Computed values

Formula	Symmetry	Functional	Remark	Result
La2ScInN4	P4/mmm	PET-MAD-S 1.6 (machine-learned potential)	-	C44 92.99 GPa; Poisson's ratio (Voigt–Reuss–Hill average) 0.248; longitudinal acoustic velocity (polycrystalline average) 6.223 km s⁻¹; polycrystalline shear wave velocity 3.604 km s⁻¹; Debye temperature from elastic constants 477.2 K
Bi₂STeI₂	P3m1, #156	PET-MAD-S 1.6+D3(BJ) (machine-learned potential)	-	C44 8.25 GPa; Poisson's ratio (Voigt–Reuss–Hill average) 0.270
SrWF₆	P312, #149	PBEsol+U	-	C44 25.56 GPa; Poisson's ratio (Voigt–Reuss–Hill average) 0.332; longitudinal acoustic velocity (polycrystalline average) 2.949 km s⁻¹; polycrystalline shear wave velocity 1.478 km s⁻¹; Debye temperature from elastic constants 191.5 K
CaTlSbBr₆	P312, #149	PET-OMAD-S (machine-learned potential)	-	C44 6.39 GPa; highest phonon frequency at q = 0 for the cell used in the calculation 202.3 cm^-1; Poisson's ratio (Voigt–Reuss–Hill average) 0.350; longitudinal acoustic velocity (polycrystalline average) 2.212 km s⁻¹; polycrystalline shear wave velocity 1.063 km s⁻¹; Debye temperature from elastic constants 107.8 K
SrYB₂O₆	R-3, #148	PBEsol	-	C44 34.44 GPa; Poisson's ratio (Voigt–Reuss–Hill average) 0.338; longitudinal acoustic velocity (polycrystalline average) 5.975 km s⁻¹; polycrystalline shear wave velocity 2.955 km s⁻¹; Debye temperature from elastic constants 418.7 K
CsKBrI	R3m	PET-OMat-S (machine-learned potential)	-	C44 7.76 GPa; Poisson's ratio (Voigt–Reuss–Hill average) 0.281; longitudinal acoustic velocity (polycrystalline average) 2.304 km s⁻¹; polycrystalline shear wave velocity 1.271 km s⁻¹; Debye temperature from elastic constants 115.8 K
PbCd₅Se₆	R3, #146	SevenNet-0 (machine-learned potential)	-	C44 8.27 GPa; Poisson's ratio (Voigt–Reuss–Hill average) 0.396; longitudinal acoustic velocity (polycrystalline average) 3.033 km s⁻¹; polycrystalline shear wave velocity 1.258 km s⁻¹; Debye temperature from elastic constants 134.3 K
W₈SiGe₃	P422, #89	MACE-MPA-0 (machine-learned potential)	-	C44 111.8 GPa; Poisson's ratio (Voigt–Reuss–Hill average) 0.367; longitudinal acoustic velocity (polycrystalline average) 5.397 km s⁻¹; polycrystalline shear wave velocity 2.474 km s⁻¹; Debye temperature from elastic constants 338.6 K
ScZnAlO₄	R3m, #160	rigid-ion Morse (force field)	-	C44 78.00 GPa; Poisson's ratio (Voigt–Reuss–Hill average) 0.340; longitudinal acoustic velocity (polycrystalline average) 8.143 km s⁻¹; polycrystalline shear wave velocity 4.008 km s⁻¹; Debye temperature from elastic constants 609.0 K
ScRh₂NiB	P4/mmm, #123	MACE-MPA-0 (machine-learned potential)	-	C44 40.06 GPa; Poisson's ratio (Voigt–Reuss–Hill average) 0.338; longitudinal acoustic velocity (polycrystalline average) 5.719 km s⁻¹; polycrystalline shear wave velocity 2.828 km s⁻¹; Debye temperature from elastic constants 399.1 K
Sn₅C₃	I-42m, #121	PBEsol	-	C44 69.77 GPa; Poisson's ratio (Voigt–Reuss–Hill average) 0.268; empirical-model Hv 7.758 GPa; longitudinal acoustic velocity (polycrystalline average) 4.940 km s⁻¹; polycrystalline shear wave velocity 2.782 km s⁻¹; Debye temperature from elastic constants 341.3 K
CaZrTeO6	P312	PET-MAD-S 1.6 (machine-learned potential)	-	C44 40.24 GPa; Poisson's ratio (Voigt–Reuss–Hill average) 0.288; longitudinal acoustic velocity (polycrystalline average) 5.934 km s⁻¹; polycrystalline shear wave velocity 3.236 km s⁻¹; Debye temperature from elastic constants 448.6 K
Ti4NiZn	P4/mmm	PET-OMat-S (machine-learned potential)	-	C44 85.69 GPa; Poisson's ratio (Voigt–Reuss–Hill average) 0.317; longitudinal acoustic velocity (polycrystalline average) 5.682 km s⁻¹; polycrystalline shear wave velocity 2.943 km s⁻¹; Debye temperature from elastic constants 393.5 K
MgCd2Hg2Se5	R3m	PET-OMat-S (machine-learned potential)	-	C44 12.85 GPa; Poisson's ratio (Voigt–Reuss–Hill average) 0.346; longitudinal acoustic velocity (polycrystalline average) 3.278 km s⁻¹; polycrystalline shear wave velocity 1.590 km s⁻¹; Debye temperature from elastic constants 171.8 K
Sc₃Y₂N₅	I4/mmm, #139	PET-OMAD-S (machine-learned potential)	-	C44 138.9 GPa; Poisson's ratio (Voigt–Reuss–Hill average) 0.190; longitudinal acoustic velocity (polycrystalline average) 8.495 km s⁻¹; polycrystalline shear wave velocity 5.257 km s⁻¹; Debye temperature from elastic constants 743.7 K
CaLaAuGa	F-43m, #216	vdW-DF-C09	-	C44 36.30 GPa; Poisson's ratio (Voigt–Reuss–Hill average) 0.323; longitudinal acoustic velocity (polycrystalline average) 3.583 km s⁻¹; polycrystalline shear wave velocity 1.834 km s⁻¹; Debye temperature from elastic constants 210.7 K
Y₂Zr₃Zn₂	R3m, #160	PBEsol	-	C44 32.96 GPa; Poisson's ratio (Voigt–Reuss–Hill average) 0.294; longitudinal acoustic velocity (polycrystalline average) 4.552 km s⁻¹; polycrystalline shear wave velocity 2.457 km s⁻¹; Debye temperature from elastic constants 291.3 K
Ca₂CuPtN	P4/mmm, #123	HSE06	-	C44 36.03 GPa; Poisson's ratio (Voigt–Reuss–Hill average) 0.256; longitudinal acoustic velocity (polycrystalline average) 4.760 km s⁻¹; polycrystalline shear wave velocity 2.727 km s⁻¹; Debye temperature from elastic constants 344.8 K
LiZn₂GaSe₄	I-42m, #121	MACE-MPA-0 (machine-learned potential)	-	C44 32.31 GPa; Poisson's ratio (Voigt–Reuss–Hill average) 0.292; longitudinal acoustic velocity (polycrystalline average) 4.088 km s⁻¹; polycrystalline shear wave velocity 2.218 km s⁻¹; Debye temperature from elastic constants 256.1 K
SrZnSbH	P3m1	MACE-MPA-0 (machine-learned potential)	-	C44 35.96 GPa; Poisson's ratio (Voigt–Reuss–Hill average) 0.226; longitudinal acoustic velocity (polycrystalline average) 3.984 km s⁻¹; polycrystalline shear wave velocity 2.369 km s⁻¹; Debye temperature from elastic constants 281.9 K
Tl2LiIrCl6	I4/m	PET-MAD-S 1.6 (machine-learned potential)	-	C44 9.53 GPa; Poisson's ratio (Voigt–Reuss–Hill average) 0.347; longitudinal acoustic velocity (polycrystalline average) 2.693 km s⁻¹; polycrystalline shear wave velocity 1.305 km s⁻¹; Debye temperature from elastic constants 151.5 K
ScSb₃S₆	R-3, #148	SevenNet-l3i5 (machine-learned potential)	-	C44 15.24 GPa; highest phonon frequency at q = 0 for the cell used in the calculation 343.5 cm^-1; Poisson's ratio (Voigt–Reuss–Hill average) 0.298; longitudinal acoustic velocity (polycrystalline average) 3.340 km s⁻¹; polycrystalline shear wave velocity 1.792 km s⁻¹; Debye temperature from elastic constants 199.2 K
V5Co	P4/mmm	PET-OMat-S (machine-learned potential)	-	C44 32.22 GPa; Poisson's ratio (Voigt–Reuss–Hill average) 0.394; longitudinal acoustic velocity (polycrystalline average) 5.923 km s⁻¹; polycrystalline shear wave velocity 2.482 km s⁻¹; Debye temperature from elastic constants 356.6 K
In5GaP4Sb2	P3m1	PBEsol	-	C44 23.06 GPa; Poisson's ratio (Voigt–Reuss–Hill average) 0.303; empirical-model Hv 3.870 GPa; longitudinal acoustic velocity (polycrystalline average) 4.213 km s⁻¹; polycrystalline shear wave velocity 2.239 km s⁻¹; Debye temperature from elastic constants 247.2 K
Hf₂Zr₂CN₃	P4/mmm, #123	SevenNet-0 (machine-learned potential)	-	C44 90.98 GPa; Poisson's ratio (Voigt–Reuss–Hill average) 0.305; longitudinal acoustic velocity (polycrystalline average) 6.338 km s⁻¹; polycrystalline shear wave velocity 3.358 km s⁻¹; Debye temperature from elastic constants 485.2 K
V₂Ru	P-3m1, #164	PET-OMat-S (machine-learned potential)	-	C44 120.4 GPa; Poisson's ratio (Voigt–Reuss–Hill average) 0.308; longitudinal acoustic velocity (polycrystalline average) 6.548 km s⁻¹; polycrystalline shear wave velocity 3.449 km s⁻¹; Debye temperature from elastic constants 483.1 K
Li₂ScBS₄	I-4, #82	MACE-MPA-0+D3(BJ) (machine-learned potential)	-	C44 22.67 GPa; Poisson's ratio (Voigt–Reuss–Hill average) 0.365; longitudinal acoustic velocity (polycrystalline average) 5.806 km s⁻¹; polycrystalline shear wave velocity 2.678 km s⁻¹; Debye temperature from elastic constants 341.1 K
HfTi₃Si₂C₆	P3m1, #156	PET-OMat-S (machine-learned potential)	-	C44 32.53 GPa; Poisson's ratio (Voigt–Reuss–Hill average) 0.345; longitudinal acoustic velocity (polycrystalline average) 7.028 km s⁻¹; polycrystalline shear wave velocity 3.422 km s⁻¹; Debye temperature from elastic constants 489.1 K
VTiGe	P-62m, #189	MACE-MPA-0 (machine-learned potential)	-	C44 94.81 GPa; Poisson's ratio (Voigt–Reuss–Hill average) 0.307; longitudinal acoustic velocity (polycrystalline average) 6.306 km s⁻¹; polycrystalline shear wave velocity 3.327 km s⁻¹; Debye temperature from elastic constants 446.7 K
Pt₂AgCu	P4mm, #99	EAM (force field)	-	C44 74.60 GPa; Poisson's ratio (Voigt–Reuss–Hill average) 0.351; longitudinal acoustic velocity (polycrystalline average) 3.917 km s⁻¹; polycrystalline shear wave velocity 1.877 km s⁻¹; Debye temperature from elastic constants 257.9 K
ZrNb₅C₆	P4/mmm, #123	PET-MAD-S 1.6 (machine-learned potential)	-	C44 104.0 GPa; Poisson's ratio (Voigt–Reuss–Hill average) 0.262; longitudinal acoustic velocity (polycrystalline average) 7.773 km s⁻¹; polycrystalline shear wave velocity 4.415 km s⁻¹; Debye temperature from elastic constants 645.6 K
YMnIr₂Al	I-4m2, #119	MACE-MPA-0 (machine-learned potential)	not the ground state	C44 39.34 GPa; Poisson's ratio (Voigt–Reuss–Hill average) 0.365; longitudinal acoustic velocity (polycrystalline average) 4.142 km s⁻¹; polycrystalline shear wave velocity 1.911 km s⁻¹; Debye temperature from elastic constants 244.7 K